DFT-PBE gives BaSrZr2O6 (P4/mmm) an a-axis lattice constant of 5.949 angstrom, a unit-cell parameter c of 4.204 angstrom, a volumetric mass density of 5.619 g/cm3, a mean NN distance of 2.275 angstrom and an average distance from Zr to its 6 nearest neighbors of 2.103 angstrom. r2SCAN+D3(BJ) predicts that a sheet of SnZnTe2 (two layers, parallel, Te over a hollow) (remark: doubtful) has an ionisation energy of 5.9 eV.